Calculated properties

RPBE on rescaled r²SCAN geometries gives a freestanding 0.42 nm (10-11) film of rhenium (P63/mmc, #194) (4 atomic layers thick, outermost Re layer on each side 0.35 Å from the subsurface layer before relaxation) (remark: this method missed its lab check on elements' work functions) an electron work function of 4.65 eV.
rev-vdW-DF2//r²SCAN+rVV10 gives the Ru(10-10) surface carrying 1.1 adsorbed chlorine atoms per nm², with no termination before adsorption (0.92 nm² surface cell) (remark: its electronic state is in doubt; r2SCAN+rVV10 missed its lab check on level shifts; r2SCAN+rVV10's magnetism here may be an artefact) an E_vac − EF of 5.18 eV and a work function change upon surface modification of 0.17 eV.
PBEsol on rescaled r²SCAN geometries predicts that a freestanding 0.49 nm (111) film of Al1 Sc1 (Pm-3m, #221) (atomic layers: 5, termination: Al on both faces) (remark: this method missed its lab check on elements' work functions; partly reconstructed from the ideal cut) has an electron work function of 3.44 eV.
rev-vdW-DF2 gives an adlayer of N(CH3)2 on Al/Cu-terminated θ-CuAl2(101) (1.41 nm² cell) a work function Φ at 2.8 nm⁻² of 3.52 eV, an average net Bader charge on each adsorbate at 2.8 nm^-2 of -0.73 e, a work function Φ at 3.6 nm⁻² of 3.47 eV, an average net Bader charge on each adsorbate at 3.6 nm^-2 of -0.74 e, a work function Φ at 4.3 nm⁻² of 3.11 eV and an average net Bader charge on each adsorbate at 4.3 nm^-2 of -0.74 e.
RPBE//r²SCAN+rVV10 predicts that ZrN (100) surface, bare before adsorption, with 7.2 × 10¹⁴ Br atoms/cm² adsorbed (0.84 nm² surface cell) has an E_vac − EF of 5.26 eV and a work function change upon surface modification of 3.13 eV.
RPBE//r²SCAN+rVV10 gives initially bare NiSi(010), in the setting Pnma, whose b is the shortest axis, after adsorbing 7.1 O per nm² (1.13 nm² cell) (remark: a rebuilt layer, which a real surface needn't reach; the starting surface has a lower form) an E_vac − EF of 5.24 eV and a work function change upon surface modification of 0.69 eV.
rev-vdW-DF2 predicts that AlF adlayer on Al-terminated Ni2Al3(10-11) (surface cell area 1.21 nm²) has a work function Φ at 0.8 nm⁻² of 4.71 eV, an average net Bader charge on each adsorbate at 0.8 nm^-2 of -0.16 e, a work function Φ at 8.3 nm⁻² of 4.55 eV, an average net Bader charge on each adsorbate at 8.3 nm^-2 of -0.11 e, a work function Φ at 10.8 nm⁻² of 4.38 eV and an average net Bader charge on each adsorbate at 10.8 nm^-2 of -0.07 e.
r2SCAN meta-GGA gives a freestanding 1.13 nm (11-20) film of molybdenum phosphide (P-6m2, #187) (7 atomic planes, ordered array of 5.6 O adatoms per nm² on the upper surface) (remark: this method missed its lab check on elements' work functions; magnetic here, unlike the bulk, perhaps spuriously) a work function Φ averaged over both faces of 5.41 eV.